r²SCAN gives F_O in low-density a-InGaZnO₄ (4.75 g/cm³) (mean over sites, Fermi level at the conduction band minimum, against ½F2 and ½O2) (remark: a learned potential made the glass; not checked against measurements; some of its traps are shallow in r2SCAN, and may ionise in a larger cell) a ΔEf (charge -1) of 0.19 eV. r²SCAN gives Sc at the Σ11 (113)[1-10] STGB in fcc Rh (substituting for Rh, 1.19 solute atoms per nm²) a nearest-neighbor Sc-Rh distance (shortest) of 2.70 Å, a QTAIM (Bader) atomic charge of the Sc solute of 1.60 e and an additional expansion perpendicular to the boundary plane vs. the clean boundary of 0.03 Å. r2SCAN+rVV10 predicts that a single N adatom on bare TiN(100) has a nearest-neighbor N distance at the lowest-energy site of 1.40 Å, a vertical adatom height in the most favourable adsorption site, referenced to the clean surface's outermost atom of 1.11 Å, a QTAIM (Bader) charge at the minimum-energy site of -0.80 e and a Hirshfeld spin moment (absolute value) of the adsorbed atom at its global-minimum adsorption site of 0.00 Bohr magnetons. PBEsol gives C [Fd-3m] (in uniaxial strain normal to (111), lateral lattice held) (remark: not checked against measurements) a σ_ideal (uniaxial strain, first true-stress peak) of 88.4 GPa and an engineering tensile strain at peak stress of 13.1 %.